Simulation summary

[LAK on r2SCAN geometries] amorphous Ga-Zn oxide (Ga:Zn = 1:2), O atom (bonded to 1 Ga and 3 Zn; to 2 Ga and 2 Zn without the defect; 1.87 Å from the defect) at an O vacancy (charge +2; the missing O was bonded to 4 Zn; nearest metals Zn at 1.9 Å, Zn at 2.1 Å, Zn at 2.4 Å, Zn at 3.0 Å and Zn at 3.3 Å) (remark: such values missed their lab check; a learned potential made the glass; the sign means little, as η is near 1): quadrupole coupling C_Q of ¹⁷O = -2.57 MHz
[ωB97X-D3(BJ)] gaseous Hf(NMe2)3(OSiH3)⁺, doublet, cation of: tris(dimethylamido)(siloxo)hafnium: largest N-Hf-O angle = 117 degrees
[r2SCAN+rVV10//rev-vdW-DF2] reaction Al(Me-amd)(C2H5)* → Al(Me-amd)* + C2H5* on Al-terminated NiAl(100), Me-amd: N,N'-dimethylacetamidinate (remark: this method puts whole depositions too far uphill): reaction energy (each species adsorbed separately) = 0.01 eV
[harmonic transition-state theory on rev-vdW-DF2] surface reaction HCOOH(ad) → COOH(ad) + H(ad) on ethylbenzene-modified Mo(321) (1.2 molecules nm⁻²), 1.67 nm² cell, PhEt: ethylbenzene (remark: this method missed its lab check on clean surfaces' barriers): log10 of the forward rate constant in s⁻¹ (200 °C) = 10.0, log10 of the forward rate constant in s⁻¹ (300 °C) = 10.5, log10 of the forward rate constant in s⁻¹ (400 °C) = 10.9, log10 of the backward rate constant in s⁻¹ (300 °C, per site at unit coverages) = 4.0
[DFT-r2SCAN] divanadium nitride [P3̄1m], point defect Cᵢ, another low-energy site, C takes the site of one N and kicks it out, C with 6 V neighbors and 0.01 Å from the nearest ideal N site, host N off-lattice: shortest C-V distance = 2.00 Å
[r2SCAN+rVV10//rev-vdW-DF2] the reaction Al(CH3)F2* → Al(CH3)F* + F* on Rh(100) (remark: this method puts whole depositions too far uphill): reaction energy (each species adsorbed separately) = 0.32 eV
[DFT-HSE06] baddeleyite-type hafnium dioxide, (Ta_{Hf} + Si_{Hf}) complex, charge 0, spin 1/2, about C1 symmetry, nucleus: Hf with 7 O at 2.04 to 2.24 Å, 3.46 Å from the atom with the most spin (remark: hardly checked against measurements for such a metal; the isotropic part lacks core polarization): isotropic ¹⁷⁷Hf hyperfine coupling a = 14.5 MHz, axial ¹⁷⁷Hf hyperfine coupling b (A∥ = a + 2b) = 1.02 MHz
[DFT-HSE06] Si on Ga's site with added H near the interface of Al2SiO5 on GaN(0001), d = 3.5 Å into GaN, interface 1: Ga-polar GaN(0001)/Al₂SiO₅ (remark: one site in one model; the passivant doesn't stay bonded at the defect): net spin moment (charge state +2) = 0.00 μB
[HSE06 on r2SCAN geometries] amorphous indium gallium zinc oxide with an atomic ratio of In:Ga:Zn = 3:2:1, O atom (bonded to 3 In and 1 Zn; 3.13 Å from the defect) at interstitial H (charge +1; as a hydroxyl; nearest metals Ga at 2.3 Å, Zn at 2.5 Å, Ga at 2.7 Å, In at 2.7 Å and Ga at 3.0 Å) (remark: such values missed their lab check; a learned potential made the glass): quadrupole coupling C_Q of ¹⁷O = 2.44 MHz
[DFT-r2SCAN] Ge dangling bond (backed by two Si and one Ge) with added NH2 near the interface of SiO2 on relaxed Si0.5Ge0.5(001), within Si₀.₅Ge₀.₅, 0.9 Å from interface no. 1 (remark: one site in one model; the site was built around H, so may be tight; a lower structure may be missing; not checked against measurements): binding energy (positive if bound) relative to a free NH2 radical (charge 0 before and after) = 3.16 eV, binding energy (positive if bound) relative to a free NH2 radical (Fermi level at the VBM of Si0.5Ge0.5) = 3.16 eV, binding energy (positive if bound) relative to a free NH2 radical (Fermi level at mid-gap of Si0.5Ge0.5) = 2.95 eV, binding energy (positive if bound) relative to a free NH2 radical (Fermi level at the CBM of Si0.5Ge0.5) = 2.65 eV
[r2SCAN ΔSCF on r2SCAN+rVV10 geometries] α-cristobalite SiO₂(101) slab with single (Q3) silanols at a coverage of 4.9 nm⁻², O atom (in C3H9O4Si; bonded to O and Si) of the adsorbed product of the step O-SiMe2(OMe)* + O3 → O-SiMe(OMe)(OOOMe)* (earlier: SiMe2(OMe)2 binds at O-H and loses OMe as MeOH), coverage = 0.61/nm2 (remark: not checked against measurements; the product may have lower forms): initial-state part of the O 1s shift (relative to O bonded to O in gaseous O3) = -1.20 eV
[HSE06 + one-dimensional multiphonon theory] 4H-carborundum, (Mg_{Si} + B_{C}) complex, on the quasi-cubic site of C and the quasi-cubic site of Si, net spin 1 μB at charge +2 and 2 μB at charge +1 (remark: it has rearranged away from the named sites; one charge is never the lowest (negative U); the same atoms are lower as another defect; from an extrapolated curve; other routes probably dominate; such values missed their lab check badly, and real capture can be far faster): direct multiphonon capture cross-section at 150 K (hole capture at charge +1) = 2.9e-24 cm², direct multiphonon capture cross-section at 450 K (hole capture at charge +1) = 3.4e-22 cm², direct multiphonon capture coefficient at 300 K (hole capture at charge +1) = 4.2e-16 cm³/s, activation energy of the capture cross-section near 300 K (hole capture at charge +1) = 0.12 eV